Simulation summary

DFT (r2SCAN) predicts that sulfur at an interstitial site in Cu (space group Fm-3m) (lowest-energy site, S coordinated by 6 Cu) has a minimum S-Cu distance of 2.10 Å and a S offset from the nearest ideal Cu position of 1.64 Å.